| formula | symmetry | functional | atomic volume [Å^3/atom] |
|---|---|---|---|
| K₂ZrTe₃ | P2₁/c | r2SCAN+rVV10 | 35.6 |
| Na₅PS₄Cl₂ | Amm2 | DFT-r2SCAN | 23.9 |
| ZrTiSbP | P6₃mc | DFT-r2SCAN | 19.6 |
| Y2Ni3Cu4 | Fmmm | DFT-r2SCAN | 14.4 |